DFT results

## cubic nickel tin germanide NiSnGe (F-43m)
PET-OMat-S (machine-learned potential) results
compression modulus: 92 GPa

## La2OsPd (Amm2)
DFT-PBEsol results
remark: doubtful: it relaxed to a cell whose proportions differ from the given one's by over 8%
intrinsic resistivity at 300 K: 138 μΩ cm

## La6AsPSe4 (C2/m)
PET-OMat-S (machine-learned potential) results
atomic volume: 29 Å^3/atom

## Ba2SrGa2O6 (C2/m)
DFT-r2SCAN results
formation energy per atom: -2.5 eV per atom